First-principles data

CsPt2Si2 [I4/mmm], (001) surface plane
functional: DFT-r2SCAN
vacuum work function: 0.84 eV

TiO [Pm-3m], (110) surface plane
functional: DFT-r2SCAN
vacuum work function: 2.65 eV
experiment: TiO (phase not stated): work function = 4.7 eV (photoemission spectroscopy)

Sc4NbGe3 [I4/mcm], (101) surface
functional: DFT (LDA)
vacuum work function: 3.72 eV

WRu2Ir [Cmcm], (110) surface plane
functional: DFT-r2SCAN
vacuum work function: 4.97 eV

Ag3Au8 [C2/m], (31-2) surface plane
functional: DFT-r2SCAN
vacuum work function: 4.94 eV

ThHfN2 [R-3m], (0001) surface plane
functional: DFT-r2SCAN
vacuum work function: 3.14 eV

Ta3ZnN [Cmcm], (130) surface
functional: DFT-r2SCAN
vacuum work function: 4.36 eV

Heusler Ru2HfSn, (331) surface plane
functional: r2SCAN+rVV10
vacuum work function: 4.24 eV

Ti2NbCl3 [C2/m], (001) surface plane
functional: r2SCAN+D4
vacuum work function: 4.13 eV

Ba7Bi3 [I4/mmm], (103) surface
functional: r2SCAN+rVV10
vacuum work function: 2.37 eV

Zr5In7Ga5Sn3 [F222], (051) surface plane
functional: DFT (LDA)
vacuum work function: 4.32 eV

NiRu3 [P63/mmc], (0001) surface plane, nonmagnetic calculation
functional: DFT-r2SCAN
vacuum work function: 5.13 eV

TiAuAl2 [P4/mmm], (212) surface plane
functional: DFT-r2SCAN
vacuum work function: 4.31 eV

Sc6In2N5 [P63/mmc], (0001) surface plane
functional: r2SCAN+rVV10
vacuum work function: 4.37 eV

Ni5Cu2Zn6 [I-43m], (310) surface plane, nonmagnetic calculation
functional: DFT-r2SCAN
vacuum work function: 4.46 eV

MgZrAs2 [R-3m], (10-17) surface plane
functional: DFT-r2SCAN
vacuum work function: 4.25 eV